First-principles data

Task: estimate the harmonic transition-state theory on RPBE//rev-vdW-DF2 result for the dissociation of adsorbed CH<sub>3</sub>CH(CH<sub>3</sub>)OH into adsorbed CH<sub>3</sub>CH(CH<sub>2</sub>)OH and H on Ir(111) at an EtCp precoverage of 1.9 nm⁻² (1.61 nm² cell) (remark: may be too fast, as any rise to the separated fragments isn't counted).
Answer: log10 of the forward rate constant in s⁻¹ (200 °C) -1.6, log10 of the forward rate constant in s⁻¹ (300 °C) 0.7 and log10 of the forward rate constant in s⁻¹ (400 °C) 2.4

Task: estimate the harmonic transition-state theory on optB88-vdW//rev-vdW-DF2 result for CH<sub>3</sub>CH<sub>2</sub>OH* → CH<sub>3</sub>CH<sub>2</sub>O* + H* on Ru(0001) with 1.3 2,3-dimethylbutadiene molecules per nm² preadsorbed (1.59 nm² cell, dmbd: 2,3-dimethylbutadiene) (remark: the same calculation in rev-vdW-DF2 missed its lab check on clean surfaces' barriers).
Answer: log10 of the forward rate constant in s⁻¹ (200 °C) 7.3, log10 of the forward rate constant in s⁻¹ (300 °C) 8.3, log10 of the forward rate constant in s⁻¹ (400 °C) 9.0 and log10 of the backward rate constant in s⁻¹ (300 °C, per site at unit coverages) 2.7